First-principles data

r²SCAN+D3(BJ)-ATM gives Ti-site Mg in RuMo2Ti2 [I4/mmm] (1 of 10 replaced) a substitution energy of 1.89 eV.
mBEEF gives P substituting for Te (next to 2 Hg and 2 Mg) in Mg2Cd2HgTe5 [Cm] (1 in 15) (remark: doubtful: it includes the strain energy of another functional's geometry) a substitution energy of 1.86 eV.
r²SCAN+D3(BJ)-ATM gives Ga-site In in GaCu4Y [Cmmm] (1 of 6 replaced) a substitution energy of 0.68 eV.
PBEsol gives Cu-site Li (site 2 of 3) in AlCuTi [Amm2] (1 of 12 replaced) a substitution energy of 0.95 eV.
r²SCAN+SOC predicts that Si-site In (4-fold site) in Zn4Sr2GeSi3 [P-4m2] (1 of 12 replaced) has a substitution energy of -0.17 eV.
PBEsol gives Y-site Ti in CuRuY [C2/m] (1 of 12 replaced) a substitution energy of 0.79 eV.
HSE06+D3(BJ) gives Nb-site Sn in VNbO5 [C2/m] (1 of 6 replaced) (remark: doubtful: it includes the strain energy of another functional's geometry) a substitution energy of 5.79 eV.
PET-OMat-S (machine-learned potential) predicts that In-site Zn (site 1 of 5) in In7AgBa2 [C222] (1 of 21 replaced) has a substitution energy of 0.14 eV.